r²SCAN predicts that Cu5Au6Sb (P2/m) has an Im ε_inter at ħω = 3 eV of 9.3 and an Im ε_inter at ħω = 5 eV of 5.7.
r²SCAN predicts that HfFeAl3 (Pnma) has a calculated band gap including spin-orbit coupling of 0.00 eV.
r2SCAN+U gives SrCeTi2O6 (I-42m) an Im ε_inter at ħω = 3 eV of 0.35 and an Im ε_inter at ħω = 5 eV of 5.0.
r²SCAN gives W3MnIr4 (I4/mmm) a max. atomic-sphere spin moment m_s of 3.23 Bohr magnetons.